Computed values

At the HSE06 ΔSCF on r2SCAN geometries level, a Ga atom (neighbours O at 1.82, 1.83 and 1.87 Å; H at 1.64 Å; nearest metal Ga at 3.11 Å; 1.64 Å from the defect) at an O vacancy holding two H (charge 0; as two H on metals; the missing O was bonded to 3 In and 1 Ga; nearest metals Ga at 1.9 Å, In at 2.3 Å, In at 2.4 Å, In at 2.8 Å and In at 3.6 Å) in low-density amorphous InGaZnO4 (5.53 g/cm³) (remark: not checked against measurements; a learned potential made the glass; includes a lasting rearrangement of the glass) shows a XPS chemical shift ΔE_b of the Ga 2p level relative to its mean in the defect-free film of -0.12 eV.